According to r2SCAN ΔSCF, a metal with a share of the trapped electrons at an O vacancy holding one H (charge -1; with two electrons trapped on metals) in amorphous InGaZnO4 (cooled at 3 K/ps) (remark: not checked against measurements; a learned potential made the glass; most sites may ionize in a larger cell; some sites include a lasting rearrangement of the glass; most sites are probably less stable than at charge +1) has a 1σ spread of the Ga 2p core-level binding-energy shift over 14 sites where that atom is Ga of 0.21 eV.